Crystal, Symmetry, Method, Electronic DOS in a window of about ±0.2 eV centered on the Fermi energy [states/eV per atom], Mean magnitude of the group velocity on the Fermi surface [10⁵ m/s], Direction-averaged ω_p [eV], Free-carrier plasma energy in the ab plane [eV], c-axis unscreened plasma energy [eV], (ρλ)_avg over directions [10⁻¹⁶ Ω m²]
trigonal PdTeSe, "P3m1, No. 156", r2SCAN, 0.410, 6.069, 4.715, 4.872, 4.383, 15.91